First-principles data

m-HfO2(001) between two TaN(001) contacts, Ta atom (bonded to 5 N at 2.06 to 2.38 Å; 2.1 Å from the defect's centre; in the electrode's outer plane) at an O vacancy (1.9 Å into the monoclinic HfO2(001) from the electrode's outer plane) in a stack by r²SCAN ΔSCF (remark: atoms' shifts narrowly missed their lab check; one small model of the interface; the stack has a lower, rebuilt form; atoms move off their sites) → Ta 4f binding-energy shift from gaseous TaF5 (Fermi-level reference for the solid, vacuum-level reference for the gas) -11.97 eV, Ta 4f core-level shift relative to the mean binding energy inside the defect-free electrode -0.03 eV
non-crystalline Ta2O5 confined between the (001) faces of two TiN electrodes, Ta atom (bonded to 5 O at 1.88 to 2.19 Å; 3.4 Å into the amorphous Ta2O5 from the electrode's outer plane) in a stack by PBEsol ΔSCF on r²SCAN geometries (remark: atoms' shifts narrowly missed their lab check; one small model of the interface; a final state screened by an electron from the metal, up to 1 eV under the poorly screened one; the oxide's binding energies are probably too high) → Ta 4f binding-energy shift from gaseous TaF5 (Fermi-level reference for the solid, vacuum-level reference for the gas) -9.95 eV